Simulation summary

free-standing (001) slab of polar orthorhombic (Pca21) ZrO2 with 6 cation layers, polarization along c, 1×2 surface cell, positive and negative polar surfaces bearing 2 OH⁻ and 2 H⁺ respectively, Ba-doped (1 on Zr sites, with 1 O vacancy, per 53 Å² cell), dopants in the surface cation layer on the negative side
functional: LDA on r²SCAN+rVV10 geometries
remark: the same calculation in r2SCAN+rVV10 missed its lab check; includes a lasting rearrangement of the host
segregation energy of barium relative to its mid-film position, negative means favorable: -2.319 eV per Ba